First-principles data

Compound & Space group & Theory & E_f [eV/atom] \\
\hline
Sr3Cr2O7 (strontium chromium oxide) & Cmce & r²SCAN+U & -2.74 \\